DFT results

initially clean Mo(110) with 3.6 N atoms added per nm², recoil ejection of Mo from the surface, kick along the outward normal to the Mo atom, which has 10 Mo-Mo and 1 Mo-N bonds to the surface and lies 1.08 Å below the highest atom, 0.84 nm² cell at 0 K | r²SCAN | mean length of its Mo–Mo bonds with the surface prior to the kick: 2.89 Å | interatomic distance in the Mo–N bond to the surface before momentum transfer: 1.96 Å | Bader charge on the kicked Mo atom before the kick: 0.34 e | mean partial charge from Bader analysis on the molybdenum attached to it before momentum transfer: 0.14 e | mean partial charge from Bader analysis on the nitrogen attached to it before momentum transfer: -1.15 e